Computed values

gaseous TiF2Cl, name: chlorodifluorotitanium / binary-encounter-Bethe (BEB) theory on Hartree-Fock orbitals with an ωB97M-V threshold (remark: not checked against measurements) / total cross section for ionization by electron impact at 10 eV: 0.0110 Å² / total cross section for ionization by electron impact at 12 eV: 0.0977 Å² / total cross section for ionization by electron impact at 15 eV: 0.568 Å² / total cross section for ionization by electron impact at 20 eV: 1.95 Å² / total cross section for ionization by electron impact at 30 eV: 4.38 Å² / total cross section for ionization by electron impact at 50 eV: 6.66 Å²
vacuum-separated HfO$_2$ (100) slab containing 6 cation planes and constructed from the non-centrosymmetric orthorhombic structure (space group Pca2_1), spontaneous polarization along c, 1×2 cell, bare surfaces, co-doped with 1 Ta (on Hf) and 1 N (on O) per 51 Å², dopants in the subsurface (second) cation plane / r2SCAN+rVV10 (remark: not checked against measurements; the doped film is only metastable) / min. Ta–N dist.: 1.95 Å / mean Δ(bond vector) far from dopants: 0.01 Å
formation of IrH(CH$_2$CHCH$_2$)(CH$_3$O)(CO)$_2$ from Ir(CH$_2$CHCH$_2$)(CO)$_2$ and CH$_3$OH by gas-phase oxidative addition / transition-state theory with Eckart tunneling on ωB97M-V//ωB97X-D3(BJ) (remark: this method missed its lab check on rates; may be far slower at low pressure) / log10 of the reaction efficiency k/k$_{coll}$ at 100 °C in the high-pressure limit: -24.1 / log10 of the reaction efficiency k/k$_{coll}$ at 200 °C in the high-pressure limit: -20.2 / log10 of the reaction efficiency k/k$_{coll}$ at 300 °C in the high-pressure limit: -17.7 / log10 of the reaction efficiency k/k$_{coll}$ at 400 °C in the high-pressure limit: -15.8
F-covered monoclinic HfO$_2$($\bar{1}$11), 18.3 F atoms/nm², reaction Hf(py)* + 4 F* → Hf vacancy + HfF4(py)(g) (py = pyridine) at a top Hf atom (originally bonded to 6 F; already out on the surface, 6.3 Å from its lattice site), 1.31 nm² supercell with the surface rebuilt / rev-vdW-DF2//r2SCAN+rVV10 (remark: not checked against measurements; the surface has many rebuilt forms, and lower ones may exist; the surface is metastable, as it has a lower form) / energy to desorb the etch product: 2.42 eV
CoSi2 (space group Fm-3m), cleavage through a sheet of In on Si sites in the (111) plane, fluorite-type structure, 2.05 In per nm² or 1 per 4 primitive cells of the plane, neutral cell, cut between atomic planes 1.53 Å apart, with Si outermost on both sides / r2SCAN+rVV10 on r2SCAN geometries (remark: not checked against measurements) / change in relaxed work of separation per In atom (bulk-to-surface segregation energy, negative if embrittling): -1.68 eV / relative change in relaxed work of separation with respect to the pure crystal: -14.3 % / Griffith work of fracture after relaxation (both fracture surfaces together): 3.29 J/m²
InN (P63mc) with O on 6.25% of the N sites (2.0×10²¹ cm⁻³), periodic array of neutral dopants, at the undoped r2SCAN lattice, no spin-orbit coupling / LAK on r2SCAN geometries (remark: the same calculation in HSE06 missed its lab check) / E$_F$ − E$_{VBM}$: 2.146 eV / increase in the optical gap ΔE$_g$,opt: 2.058 eV / m*$_{opt}$ (electrons): 0.556 m₀ / intraband plasma frequency: 2.23 eV
fluorinated monoclinic HfO2(-111), with 18.3 F per nm², surface Hf atom (bonded to 3 O and 4 F, and to Cl of the adsorbate; 2.1 Å below the adsorbate-free surface's top heavy atom) beside intact adsorbed AlMe2Cl, coverage 0.76 per nm² / r2SCAN on r2SCAN+rVV10 geometries (remark: the surface is metastable, as it has a lower form; a bond of the surface opens) / Hf Bader charge (ground state): 2.71 e
polar orthorhombic (Pca21) HfO2 with Ce on 12.5% of the cation sites, clamped to the polar phase's (001) plane at +2% biaxial strain, in its own lowest orientation, one quasi-random Hf28Ce4O64 cell / PBEsol (remark: not checked against measurements) / ΔE vs. polar Pca21 film: -12.6 meV per formula unit
bare AlN(10-10), C atom (bonded to 2 H and 2 C; one of 2 alike) of intact adsorbed Ru(EtCp)2, coverage 0.59 per nm² / HSE06 ΔSCF on r2SCAN+rVV10 geometries (remark: its lab check passed, but had no case like this; partly dissociated, with a bond stretched by over 18%) / C 1s binding energy (referenced to the vacuum level of the adsorbate-free surface, calibrated to one measured line): 290.27 eV
clean, 2×1-reconstructed (001) face of silicon, band of the antisymmetric Ge-Si stretch of Si bonded to two Cl and two Ge (mixed with the skeletal bend at Si bonded to two Cl and two Ge; one mode per cell) at the reacting site after the step SiCl2(g) → SiCl2* (at neighbouring atoms of two dimers in one row (bare Ge and bare Ge)), A$_{cell}$ = 2.4 nm² / PBEsol (remark: the product may have lower forms) / harmonic wavenumber: 317 cm-1
MoO$_2$Cl$_2$(tetrahydrofuran) → MoO$_2$Cl$_2$ + tetrahydrofuran, isolated molecules, thf: tetrahydrofuran / B2GP-PLYP-D3(BJ)//ωB97X-D3(BJ) (remark: not checked against measurements) / BDE at 0 K: 0.65 eV
amorphous In-Zn oxide (In:Zn = 1:2), O atom (bonded to 2 In and 2 Zn; 2.72 Å from the defect) at interstitial H (charge +1; as a hydroxyl; nearest metals Zn at 2.5 Å, In at 2.6 Å, Zn at 2.6 Å, Zn at 2.6 Å and In at 3.0 Å) / r2SCAN (remark: such values missed their lab check; a learned potential made the glass; includes a lasting rearrangement of the glass) / ¹⁷O C_Q: -1.87 MHz / asymmetry parameter η of the electric field gradient tensor: 0.46